Calculated properties

HfSiO4 in I4_1/amd, N_O, overall spin moment 0 μB when the defect charge is +5, 1 μB when it is +4, metastable arrangement when it is +4 by r²SCAN (remark: it has rearranged away from the named sites; the same atoms are lower as another defect; a lower electronic state was found; an unsure charge correction; such values missed their lab check) -> relaxation energy (charge +5, from the geometry of charge +4) 3.07 eV
α-quartz SiO2 in P3_221, F_i, total magnetic moment 1 μB for q = 0 and 0 μB for q = -1 by HISS (remark: such values missed their lab check) -> relaxation energy (charge 0, from the geometry of charge -1) 1.75 eV, Huang Rhys factor (charge 0, from the geometry of charge -1) 65, effective phonon energy (charge 0, along the 0/-1 configuration coordinate) 23 meV, relaxation energy (charge -1, from the geometry of charge 0) 2.59 eV, Huang Rhys factor (charge -1, from the geometry of charge 0) 60, effective phonon energy (charge -1, along the 0/-1 configuration coordinate) 40 meV
2H-WSe2 in P63/mmc, vacancy of W, net spin 3 μB at charge -1 and 2 μB at charge -2 by HSE (remark: the spin is unsure; a lower electronic state was found; an unsure charge correction; such values missed their lab check) -> relaxation energy (charge -1, from the geometry of charge -2) 0.14 eV, Huang Rhys factor (charge -1, from the geometry of charge -2) 12, effective phonon energy (charge -1, along the -1/-2 configuration coordinate) 11 meV, relaxation energy (charge -2, from the geometry of charge -1) 0.15 eV, Huang Rhys factor (charge -2, from the geometry of charge -1) 14, effective phonon energy (charge -2, along the -1/-2 configuration coordinate) 11 meV
2H-AlN, Au_Al, total magnetic moment 2 μB for q = +2 and 3 μB for q = +1 by HISS (remark: a lower electronic state was found; such values missed their lab check) -> relaxation energy (charge +2, from the geometry of charge +1) 0.81 eV, relaxation energy (charge +1, from the geometry of charge +2) 2.17 eV